First-principles data

compound	symmetry	case	method	result
YCu	-	(110) film, about 7 Å thick, with Sc for the outermost Y	PBE	average DOS within approximately ±0.2 eV of the Fermi level 1.090 states/eV per atom
Co2CaP2	No. 139	neutral antisite phosphorus on the cobalt sublattice, 25-atom supercell, referenced to the pure elements	SevenNet-l3i5 (machine-learned potential)	energy of formation 2.1 eV
ZnSiO3	No. 12	(001) face, thickness t = 11.0 Å	PBE	IP 7.6 eV
TaPbSe2	P-6m2	(11-20) surface, 5.1 Å film	r²SCAN+rVV10	WF 4.5 eV